DFT results

PBEsol ΔSCF on r2SCAN+rVV10 geometries predicts that a Cl atom (in ClMoO2; bonded to Mo) of the adsorbed product of the step MoO2Cl2 → MoO2Cl* + Cl* on adsorbate-free hexagonal La2O3(0001) (0.83 nm⁻² coverage) (remark: its lab check passed, but had no case like this; the product may have lower forms; a little less sure, as it converged slowly) has a Cl 2p3/2 core-electron binding energy (CEBE) from the adsorbate-free substrate's vacuum level on a scale anchored to one measured line of 202.76 eV.